DFT results

r²SCAN run on PtHg2 in No. 123, (100) face, half a layer of Hg termination above PtHg finished: outer atoms move out from slab middle (Hg) = 0.20 Å
r2SCAN+rVV10 run on CdSnSb2 in No. 122, (110) face, CdSnSb2 termination above CdSnSb2 finished: surface energy = 0.56 J/m²